DFT results

Q: What does a mean-field microkinetic model on r2SCAN+rVV10//rev-vdW-DF2 (worse than guessing on published processes) give for rhodium thermal ALD on the Rh(111) surface by alternating RhH(PF₃)₄ and (CH₃)₂NNH₂ pulses (doses: 10 Pa for 2 s then 100 Pa for 10 s, with 5 s purges) (remark: this model missed its lab check; the slab's lower magnetic state isn't used; no growth of Rh, with solid C favoured; that may be false, as this functional puts deposition too far uphill)?
A: The net Rh growth per cycle at 100 °C is 0.055 atoms/nm².

Q: What does a mean-field microkinetic model on optB88-vdW//rev-vdW-DF2 (worse than guessing on published processes) give for thermal ALD of RhSi on Si-terminated MnP-type RhSi(011) (axes b < a < c) from Rh(Me-amd)(CO)2, then SiH3CH3 (doses: 10 Pa for 2 s then 100 Pa for 10 s, with 5 s purges, Me-amd: N,N'-dimethylacetamidinate) (remark: this model missed its lab check; growth from the precursor alone may be false; the precursor already loosens a ligand as it lands; the model has no sink for the precursor's carbon, so any that stays limits growth; unlimited, CVD-like growth from an endless supply of gas, off the film's composition, with solid C favoured)?
A: The net Rh growth per cycle at 300 °C is 670 atoms/nm², the net Si growth per cycle at 300 °C is 170 atoms/nm², the net Rh growth per cycle at 400 °C is 23000 atoms/nm² and the net Si growth per cycle at 400 °C is 7300 atoms/nm².